Simulation summary

At the DFT-r2SCAN level, AsCaFe2N (Cmcm) shows a bare plasma frequency ωpl of 0.64 eV, an rms Fermi velocity ⟨v_F²⟩^(1/2) of 2.21 ×10⁵ m/s, a λ × ρ0 of 299 ×10⁻¹⁶ Ω m², a minimum plasma energy ħω_p of 0.35 eV, a max. plasma freq. of 0.88 eV and a ρ0λ along the best axis of 177 ×10⁻¹⁶ Ω m².

At the DFT-r2SCAN level, Ag3Br2F6Rh (C2/m) shows an average Ag Bader charge of 0.78 e, an average Rh Bader charge of 1.96 e, an average Br Bader charge of -0.30 e and an average F Bader charge of -0.62 e.

According to DFT-r2SCAN, Au10In3 (P63/m) has a bulk modulus B of 132 GPa.

According to DFT-HSE06, FNpSe2Tl (P2_1/m) has a calculated band gap of 1.93 eV.